Computed values

Q: What does HISS give for a Si dangling bond (backed by two Si and one O) near the interface of HfO2 on Si(001) (0.4 Å into the Si from interface 1, the upper (001) face of Si against HfO2, total charge 0, reaction: Si• + NH3 → Si-NH2 + H) (remark: one path at one site in one model; the bonds that change differ from those named; the released atom ends up bonded, not free; not checked against measurements)?
A: The TS energy referenced to the separated reactants, neutral dangling bond and gas-phase NH3 is 0.94 eV.

Q: What does DFT-r2SCAN give for Ag on Zn's site next to N on O's site in wurtzite ZnO (P63mc) (charge +2, C1 but nearly Cs symmetry)?
A: The N-O bond distance at the defect site is 1.266 angstrom and the net integrated spin magnetization is 2 μ_B.

Task: estimate the ωB97M-V/SMD//B3LYP-D4 result for the Si-Si bond-breaking attack of NH2O⁻(aq) on the Si(SiH3)3-SiH3 cluster model of silicon (3 further explicit waters, etchant at 1 mol/L, associative path) (remark: this method missed its lab check).
Answer: electronic energy of the pre-reaction complex with respect to the separated reactants -34.9 kJ mol⁻¹, electronic energy of the first transition state (Si-O bond formation) relative to the separated reactants -28.0 kJ mol⁻¹, electronic energy of the first intermediate (adduct) relative to the separated reactants -43.1 kJ mol⁻¹, electronic energy of TS2 (Si–Si bond cleavage) relative to separated reactants 20.4 kJ mol⁻¹, E_elec rel. to isolated reactants (2nd intermediate, bond broken, new group on centre) -0.8 kJ mol⁻¹ and electronic energy of the third transition state (hydrogen transfer) with respect to the separated reactants 46.6 kJ mol⁻¹

Q: What does DD-PBE0 on HSE06 geometries give for P incorporated on the O sublattice (P_O) in c-In2O3 (charge +2, spin 1/2, about C1 symmetry, nucleus: In with 6 O at 2.10 to 2.26 Å, 3.26 Å from the atom with the most spin) (remark: this charge is never the stable one)?
A: The e²Qq/h of ¹¹⁵In is 176 MHz and the atomic spin population (Voronoi partitioning) is 0.003 electrons.

Q: What does LC-ωPBE-D3(BJ)/SMD//B3LYP-D4 with no outer waters give for the aqueous conversion of [Sr(C4H4O6)(OH)(H2O)5]⁻ (distorted pentagonal bipyramidal, singlet, ligand bound by 1 carboxyl O, protonated at alcohol O ×2) to [Sr(C4H4O6)(OH)(H2O)4]⁻ (capped octahedral, singlet, ligand bound by 2 carboxyl O, protonated at alcohol O ×2) (balanced by liquid water; ligand, in any protonation state: L-tartrate) (remark: not checked against measurements)?
A: The standard free energy change ΔG° at 25 °C is 3.9 kJ mol⁻¹.

Task: estimate the LAK on r²SCAN geometries result for an O atom (bonded to 4 In at 2.11 to 2.19 Å) in a-In-Zn-O (cation ratio In:Zn = 5:1) (defect-free, quenched sample 3) (remark: such values missed their lab check; a learned potential made the glass; the sign means little, as η is near 1).
Answer: ¹⁷O quadrupole coupling C_Q (eQV_zz/h) 1.29 MHz

Task: estimate the DFT-PBEsol result for P21/c HfO2 co-doped with 3.12% Al on the cation sublattice and 1.56% H on the anion sublattice (stress-free, one quasi-random Hf31AlO63H cell) (remark: not checked against measurements).
Answer: shortest lattice parameter of the pseudocubic cell 5.094 angstrom, pseudocubic lattice parameter b_pc, with a_pc ≤ b_pc ≤ c_pc 5.160 angstrom and pseudocubic long-axis length 5.276 angstrom

Q: What does DFT-HSE06 give for O vacancy near the amorphous ZrO2/amorphous SiO2 interface (0.6 Å into the amorphous ZrO2 from interface 2, at a site bonded to 1 Si + 2 Zr) (remark: one site in one model; shallow levels aren't counted; the defect moves or rebonds away from this site; includes a wider rearrangement of the stack; a lower structure may be missing)?
A: The equilibrium charge state for E_F = E_VBM of a-ZrO2 is 2 e and the equilibrium defect charge in the n-type limit, E_F = E_C of amorphous ZrO2 is -2 e.

Task: estimate the TASK result for near-interfacial O_i defect in an a-HfO2/a-InGaZn4O7 stack (0.3 Å into the amorphous HfO2 from interface 2, bonded to 1 O at charge +2, bonded to 1 Hf + 1 In + 1 Zn at charge -2) (remark: one site in one model; the glass itself may hold the carrier; includes a wider rearrangement of the stack; not converged with the cell's size; its depth differs with its charge; the same calculation in HSE06 missed its lab check).
Answer: thermodynamic transition level ε(+2/+1) relative to the valence band maximum of amorphous InGaZn4O7 0.16 eV

Q: What does r²SCAN+rVV10//rev-vdW-DF2 give for the reaction ZrCpCl3(g) + 2 SiH3CH3(g) → ZrSi2(s) + CpH(g) + 2 CH4(g) + 3 HCl(g) (remark: this method missed its lab check, putting depositions too far uphill)?
A: The reaction energy without zero-point or thermal corrections is 3.06 eV, the thermodynamic driving force as ΔG of reaction at 200 °C, each gas at 1 bar is 1.54 eV, the thermodynamic driving force as ΔG of reaction at 300 °C, each gas at 1 bar is 1.21 eV and the thermodynamic driving force as ΔG of reaction at 400 °C, each gas at 1 bar is 0.89 eV.

Task: estimate the r²SCAN with HSE06 band edges result for Pt incorporated on the Ge sublattice (Pt_Ge) in alpha-quartz GeO2.
Answer: zero-phonon line for electron capture in charge state +1 3.43 eV, reorganization energy for electron capture by the q = +1 defect 1.08 eV, average phonon energy for electron capture in charge state +1 67 meV, lower-bound Huang-Rhys factor for capture of an electron by the defect with charge +1 16.1, classical barrier for nonradiative electron capture in the +1 charge state 1.28 eV and free-to-bound emission linewidth at room temperature (electron capture in charge state +1) 0.68 eV

Task: estimate the r²SCAN + harmonic transition-state theory result for an extra H atom in amorphous Cu60Zr40 (mean over cells, no tunneling) (remark: this method missed its lab check on diffusion barriers; for H in metallic glasses such barriers are mostly above the measured ones; a learned potential made the glass; may be off by several orders of magnitude).
Answer: log10 diff. coeff. (m²/s) at 25 °C -19.4, log10 diff. coeff. (m²/s) at 100 °C -16.8 and log10 diff. coeff. (m²/s) at 400 °C -12.1

Task: estimate the HSE06 ΔSCF on r²SCAN+rVV10 geometries result for a C atom (in C2H5Zn; bonded to 3 H and C) of the adsorbed product of the step Si-H* + ZnEt2 → Si-ZnEt* + C2H6 on Si0.5Ge0.5(100)-2×1 with 1 ML of H (one on every dimer atom) (coverage 0.82 per nm²) (remark: not checked against measurements; one random arrangement of the alloy; the product may have lower forms).
Answer: C 1s chemical shift with respect to C bonded to 3 H and C in diethylzinc vapor -1.12 eV

Q: What does r²SCAN+rVV10 give for B3-type BeO with Zn at 41.7% cation-site occupancy (stress-free, one quasi-random Be28Zn20O48 cell) (remark: the same calculation in HSE06 missed its lab check)?
A: The calculated electronic band gap (counting any defect levels) is 3.41 eV.

Task: estimate the HSE06-D3(BJ)//r²SCAN+rVV10 result for the reaction Ti(NMe2)4 → Ti(NMe2)3* + NMe2* (dissociative adsorption) on bare β-Si3N4(0001) (1.50 nm² cell) (remark: r2SCAN+rVV10 missed its lab check on barriers; a lower path may exist; other bonds change too).
Answer: backward energy barrier 2.08 eV

Q: What does PBE0-D3(BJ)/SMD//B3LYP-D4 give for OH⁻-induced rupture of the Si–Si bond in the model SiGe cluster Si(OH)3-Si(SiH3)2GeH3 in water (3 further explicit waters, etchant at 1 mol/L, associative path) (remark: this method missed its lab check)?
A: The ΔG‡(25 °C, largest rise from reactants or any earlier minimum) is 64.7 kJ mol⁻¹ and the log10 of the reaction rate per bond in 1/s from the Eyring equation at 25 °C with 1 M etchant is 1.4.

Q: What does DFT-r2SCAN give for Ru (#225) (in tension along [210], other stresses relaxed) (remark: past the first instability in r2SCAN)?
A: The lateral strain in the [001] direction at 7.5% elongation is -2.6 %, the lateral strain in the [001] direction at 10% elongation is -3.5 %, the lateral strain in the [001] direction at 12.5% elongation is -4.2 %, the lateral strain in the [001] direction at 15% elongation is -5.1 %, the lateral strain in the [001] direction at 16.1% elongation is -5.7 % and the lateral strain in the [001] direction at 17.5% elongation is -6.4 %.

Task: estimate the PBEsol on HSE06 geometries result for Cd on Ga's site next to Sn on Ga's site in wurtzite GaN (P63mc) (charge +1, spin 1/2, about Cs symmetry, nucleus: N with 3 Ga at 1.95 Å and 1 Cd at 2.25 Å, with the most spin).
Answer: isotropic part of the nitrogen-14 hyperfine tensor 7.85 MHz, ¹⁴N dipolar HFCC A_dip (A∥ = A_iso + 2A_dip) 12.3 MHz, C_Q(¹⁴N) 1.21 MHz and atomic spin population (Voronoi partitioning) 0.259 electrons

Q: What does r²SCAN ΔSCF on HSE06 geometries give for an In atom (bonded to 5 O at 1.99 to 2.39 Å; 4.2 Å from the defect's centre; 1.2 Å into the amorphous InGaZnO4 from the interface) at N on O's site with added H (charge +6; 0.2 Å into the amorphous InGaZnO4 from the interface) in a stack of model 2 of an amorphous SiO2 film on amorphous InGaZnO4 (remark: atoms' shifts narrowly missed their lab check; one small model of the interface; includes a wider rearrangement of the stack; an unsure alignment; a final state kept from drawing electrons into an empty level)?
A: The ΔBE (In 3d, same atom, with defect minus without) is 1.35 eV.

Task: estimate the DFT-HSE06 result for S incorporated on the C sublattice next to Be incorporated on the Si sublattice (S_C–Be_Si) in 4H-SiC (#186) (in its lowest form at each charge) (remark: not checked against measurements).
Answer: relaxation volume ΔV_rel of the +1 charge state, Fermi energy at the valence band edge 7.2 Å³, V_rel (q = +1, E_F = CBM) 7.5 Å³, dΔE_f/dε for (001) in-plane biaxial strain (positive in tension), q = +1, ε_F = 0 at the VBM -198 meV/%, minimum ∂E_form/∂ε over orientations, uniaxial tension along [100] with lateral relaxation, charge state +1, Fermi level at E_v -107 meV/% and maximum strain derivative of the defect formation energy over orientations, uniaxial tension along [100], charge state +1, Fermi level at the VBM -60 meV/%

Task: estimate the DFT-r2SCAN result for Re incorporated on the Al sublattice (Re_Al) in α-Al2O3 (#167) (net spin 1 μB at charge -1 and 0 μB at charge -2).
Answer: ΔQ (-1/-2) 1.57 amu^½ Å and largest atomic displacement between the -1 and -2 charge states 0.12 angstrom

Task: estimate the r²SCAN with half a core hole result for an O atom (neighbours Ga at 1.86 Å (which has 4 O), Ga at 1.87 Å (4 O), Zn at 2.32 Å (5 O), In at 2.42 Å (4 O); 3.23 Å from the defect) at an O vacancy (charge 0; the missing O was bonded to 1 In and 1 Ga; nearest metals Ga at 1.6 Å, In at 1.7 Å, Ga at 2.8 Å, Zn at 3.0 Å and Ga at 3.7 Å) in In-Ga-Zn oxide (amorphous, 1:4:1 metal atomic ratio) (1 eV broadening, energy scale calibrated to ZnO's measured peak) (remark: not checked against measurements; a learned potential made the glass).
Answer: σ_peak (O K-edge absorption, 1st of 3 peaks) 1.26 Mb, O K-edge XANES peak height (absolute cross section, 2nd of 3 peaks) 1.20 Mb and absolute height of the 3rd of 3 oxygen K-edge absorption peaks 0.68 Mb

Task: estimate the RPBE on r²SCAN+rVV10 geometries result for a shorted parallel-plate capacitor made of (0001)-oriented WZ Al0.67Sc0.33N and (111)-oriented, titanium-terminated TiN electrodes (8 cation planes thick, ordered alloy with zigzag chains of the rarer cation, rock-salt TiN strained to fit the film, abrupt single-domain model, with Sc in place of all the outermost cations at its top interface) (remark: not checked against measurements; the electrode is strained by up to 5.6%; carriers spilled into the film in r2SCAN+rVV10, so barriers and fields reflect a pinned band edge, not the interface).
Answer: Φ_Bn(P↑) − Φ_Bn(P↓), averaged over both interfaces 0.30 eV

Task: estimate the PBEsol (partly with r²SCAN force constants) + T-matrix result for P incorporated on the N sublattice (P_N) in w-AlN (neutral) (remark: not checked against measurements).
Answer: lowest phonon scattering resonance frequency (sharp or broad) from phase-shift analysis 5.0 THz